First-principles data

- ZnSnN2 (R-3m), on the lattice of ZnGeN2: MACE-MPA-0 (machine-learned potential) Voigt–Reuss–Hill shear modulus 109.8 GPa, E_VRH 296.0 GPa, elastic constant C11 531.4 GPa, elastic constant C12 267.8 GPa, elastic constant C13 206.3 GPa, elastic constant C33 493.3 GPa
- Pb3Ti2SnO9 (P4/mmm): optB88-vdW effective mass of electrons 0.73 m_e
- MoSiC2 (P3m1), +1.5% uniaxial strain along [0001]: PET-OMat-S (machine-learned potential) average volume per atom 11.7 A^3/atom
- Ga4AlP5 (R3m): PET-OMat-S+D3(BJ) (machine-learned potential) (remark: without LO-TO splitting) highest Γ-point phonon frequency 458 cm^-1
- HfWO5 (Pmn21): DFT-PBE effective mass of electrons 0.66 m_e
- wurtzite GaN (P63mc), +2.4% biaxial strain in the (11-20) plane: DFT-PBE (remark: doubtful) mean clamped-ion dielectric constant 6.347, direction-averaged n(0) 2.519 [measured: unstrained GaN (hexagonal, P63mc): electronic permittivity 5.35 (298 K); unstrained GaN (wurtzite, P63mc): refractive index 2.4 (at 555 nm, 300 K)]
- Li2MnTiF8 (I-4): PBE+U average volume per atom 10.8 A^3/atom
- Co2Al13Sn (Amm2): LAK DOS within ~0.4 eV of E_F 0.485 states/eV per atom